Computed values

## In₆Sn₆P₂N [No. 12]
SG4 results
remark: doubtful: it includes the strain energy of another functional's geometry
ΔHf: 0.06 eV/atom

## CsMnOsO6 [P-31m]
PBEsol results
ΔHf: -1.35 eV/atom

## Hf-Fe-Hg compound HfFeHg₄ [No. 216]
PBEsol results
ΔHf: 0.49 eV/atom

## magnesium scandium titanium oxide (MgSc₂TiO) [No. 123]
HSE06 results
remark: doubtful: it includes the strain energy of another functional's geometry
ΔHf: -1.14 eV/atom

## C₃H₅ClN₂O [No. 14]
r2SCAN+rVV10 results
ΔHf: -0.26 eV/atom

## Cr-Ru compound Cr₂Ru [No. 227]
LAK results
remark: doubtful: it includes the strain energy of another functional's geometry
ΔHf: 0.47 eV/atom

## W2TaSe4Te2 [P3m1]
mBEEF results
remark: doubtful: it includes the strain energy of another functional's geometry
ΔHf: -0.36 eV/atom

## NbAs2 [Pa-3]
PBEsol results
ΔHf: 0.18 eV/atom

## niobium zirconium selenide (Nb₂ZrSe₆) [No. 12]
HSE06+D3(BJ) results
ΔHf: -1.08 eV/atom

## vanadium manganese cobalt germanide (V₂Mn₃CoGe₂) [No. 160]
WC results
remark: doubtful: it includes the strain energy of another functional's geometry
ΔHf: -0.34 eV/atom

## Rh4AuCd3 [P4/mmm]
PET-OMat-S (machine-learned potential) results
ΔHf: 0.04 eV/atom

## Sr2SI2 [R-3m]
r2SCAN+D3(BJ) results
ΔHf: -2.31 eV/atom